Sr(111)/AlN(10−10) (wurtzite type) interface | r2SCAN+rVV10 | equilibrium interface separation d<sub>eq</sub>: 2.09 Å
TiO<sub>2</sub>(101) [I4<sub>1</sub>/amd]/monoclinic HfSe<sub>3</sub>(001) junction | r2SCAN+rVV10 | work of separation: 0.30 J/m2 | closest atomic contact across the interface: 3.09 Å | interfacial dipole: 0.34 eV
film of NiSi<sub>2</sub> on Si(001), with Ti segregation | r²SCAN | interfacial energy γ: 0.35 J/m2
amorphous Dy<sub>0.7</sub>Ta<sub>0.3</sub>O<sub>1.54</sub>N<sub>0.17</sub> deposited on GaAs | dielectric-dependent PBE0 (remark: a learned potential made the glass; this method failed its lab check; 4f levels left out) | calculated energy gap of the insulator: 5.295 eV
Pt<sub>3</sub>Sn(111)/Ta-ended TaN(10−11) (tungsten carbide structure) interface | r2SCAN+rVV10 | equilibrium interface separation d<sub>eq</sub>: 2.29 Å
film of V<sub>2</sub>H on GaN(10-10) | r²SCAN | interfacial energy γ: 0.88 J/m2
Ni(111) on In2O3(110) (bixbyite structure) | r2SCAN+rVV10 (remark: this method failed a lab check: a work of adhesion's change between two substrates) | work of separation: 1.99 J/m2 | metal–substrate work of adhesion W<sub>a</sub> (not exceeding 2σ_metal): 1.99 J/m2 | θ<sub>c</sub>: 101 °
N in place of Si at the interface of C54-TiSi2(010) on Si(001), 1.35×10¹⁴ per cm² | r²SCAN (remark: another sort of site lies lower; a nearly equal site gives another shift; an idealized interface; this method failed its lab check) | ΔSBH for electrons (doped − undoped): 0.26 eV